formula & symmetry & method & maximum on-site magnetic moment [μB] & saturation magnetization [T] & energy of the lowest non-ferromagnetic order relative to the ferromagnetic state [meV per magnetic atom] \\
\hline
K2ReF6 & P-3m1 & r2SCAN & 1.47 & 0.00 & -2 \\
Cs2AgWBr6 & Fm-3m & r²SCAN+rVV10 & 1.96 & 0.00 & -7 \\